Simulation summary

AlP3 (space group R-3m), (11-20) slab, 10.6 Å film by HSE06 (remark: doubtful: it includes the strain energy of another functional's geometry) => γ_surf 0.72 J/m2
RuFeIr3 (space group C2/m), (100) slab, 9.7 Å film by LDA (remark: doubtful: it includes the strain energy of another functional's geometry) => γ_surf 3.80 J/m2
RuAsSe (space group P21/c), (010) slab, 9.1 Å film by HSE06 (remark: doubtful: it includes the strain energy of another functional's geometry) => γ_surf 1.23 J/m2
Pd5Ag2 (space group C2/c), (001) surface, 10.7 Å film by PET-MAD-S 1.6 (machine-learned potential) => γ_surf 1.65 J/m2
Lu2MoO6 (space group I-42m), (101) slab, 3.9 Å film by r²SCAN => γ_surf 0.67 J/m2
SrNiSi3 (space group I4mm), (100) slab, 10.4 Å film by HSE06 (remark: doubtful: it includes the strain energy of another functional's geometry) => γ_surf 0.95 J/m2
Ca4In2O (space group I41/amd), (001) slab, 13.7 Å film by PBEsol => γ_surf 0.80 J/m2
CoPd2 (space group I4/mmm), (001) surface, 5.5 Å film by MEAM (force field) => γ_surf 1.89 J/m2
Mg3BN3 (space group P4/mmm), (110) slab, 10.9 Å film by PET-OMat-S (machine-learned potential) => γ_surf 0.67 J/m2
BaMgBiH (space group P4/nmm), (101) slab, 8.4 Å film by PBEsol => γ_surf 0.61 J/m2
NaGaAs (space group C2/m), (001) slab, 7.1 Å film by vdW-DF-C09 (remark: doubtful: it includes the strain energy of another functional's geometry) => γ_surf 0.33 J/m2
Na3LaCl6 (space group R-3), (11-20) surface, 10.5 Å film by SevenNet-0+D3(BJ) (machine-learned potential) => γ_surf 0.37 J/m2
TiCu8 (space group I4/mmm), (110) slab, 10.9 Å film by PET-OMAD-S (machine-learned potential) => γ_surf 1.57 J/m2
SrCF (space group C2/m), (010) slab, 4.1 Å film by r²SCAN => γ_surf 0.63 J/m2
SrAgBi (space group P63mc), (11-20) slab, 4.9 Å film by HISS (remark: doubtful: it includes the strain energy of another functional's geometry) => γ_surf 0.68 J/m2
TaNbSn (space group I4mm), (100) slab, 8.8 Å film by SevenNet-l3i5 (machine-learned potential) => γ_surf 1.51 J/m2
Rh3Ni (space group Pmmm), (110) slab, 8.6 Å film by HSE06 (remark: doubtful: it includes the strain energy of another functional's geometry) => γ_surf 2.15 J/m2
WRh (space group P4/mmm), (101) surface, 6.7 Å film by PBEsol => γ_surf 2.94 J/m2
BaSrAu4 (space group Immm), (100) slab, 7.1 Å film by HSE06 (remark: doubtful: it includes the strain energy of another functional's geometry) => γ_surf 0.68 J/m2
ε-FeSi-type NiSi, (001) slab, 4.5 Å film by optPBE-vdW => γ_surf 0.99 J/m2
Sc4ZrAg (space group P4/mmm), (101) slab, 9.3 Å film by LDA (remark: doubtful: it includes the strain energy of another functional's geometry) => γ_surf 1.57 J/m2
NiAl5 (space group P4/mmm), (110) surface, 7.9 Å film by HISS (remark: doubtful: it includes the strain energy of another functional's geometry) => γ_surf 1.32 J/m2
Zr4C3P (space group R-3m), (11-20) slab, 6.7 Å film by r2SCAN+SOC (remark: doubtful: it includes the strain energy of another functional's geometry) => γ_surf 2.68 J/m2
Mg3Y3Au2Cu (space group P-62m), (10-10) slab, 6.5 Å film by PBEsol => γ_surf 1.32 J/m2
Mo3N2 (space group R-3c), (10-11) surface, 6.2 Å film by PET-OMAD-S (machine-learned potential) => γ_surf 2.18 J/m2
Fe5PtPd3Ni (space group P4mm), (110) slab, 5.6 Å film by HSE06 (remark: doubtful: it includes the strain energy of another functional's geometry) => γ_surf 1.65 J/m2
Mg5Zn (space group P4/mmm), (110) surface, 8.9 Å film by r2SCAN-L (remark: doubtful: it includes the strain energy of another functional's geometry) => γ_surf 0.75 J/m2
WNi2 (space group P6/mmm), (10-10) surface, 14.0 Å film by BEEF-vdW => γ_surf 2.63 J/m2
ZnTiN2 (space group Pna21), (010) slab, 13.0 Å film by r2SCAN+rVV10 => γ_surf 2.02 J/m2
Sn2SiGe2 (space group C2/m), (110) surface, 9.7 Å film by TM (remark: doubtful: it includes the strain energy of another functional's geometry) => γ_surf 0.69 J/m2
V5MnRu6 (space group Cmmm), (010) slab, 18.9 Å film by PBEsol (remark: not the ground state) => γ_surf 2.83 J/m2
TiRh8 (space group I4/mmm), (110) slab, 5.7 Å film by PBEsol => γ_surf 2.61 J/m2